First-principles data

r²SCAN+rVV10 run on α-cristobalite SiO2(101) with a single-silanol density of 4.9 nm⁻², reaction O-GaEt2* + H2O2 → O-GaEt(OEt)* + H2O (oxidant's insertion; following O-H* + GaEt3 → O-GaEt2* + C2H6; the grafted Ga is bonded to one O and one OH of the surface), lateral cell size 1.63 nm² (remark: not checked against measurements) finished: adsorption energy before reaction (negative if bound) = -0.79 eV, reaction energy (from the separated reactants to the separated products) = -3.66 eV, reaction energy (from the separated reactants to the separated products, at the best site found) = -3.89 eV, reaction energy (from the separated reactants to the adsorbed products, before desorption) = -3.85 eV, desorption energy of the gaseous product = 0.19 eV